When HfTe (#186) is calculated with SCAN, the energy relative to the P-6m2 structure is 533.2 meV/atom.
When ZrTe (P63mc) is calculated with r²SCAN, the energy relative to the P-6m2 structure is 581.1 meV/atom.
When ZrTiN₂ (#123) is calculated with RPA@r2SCAN, the energy relative to the P-6m2 structure is -80.89 meV/atom.